DFT results

When InCu4Mg in F-43m is calculated with r²SCAN, the rms displacement along one axis at 0 K (Mg) is 0.060 Å, the rms displacement along one axis at 0 K (Cu) is 0.045 Å and the rms displacement along one axis at 0 K (In) is 0.040 Å.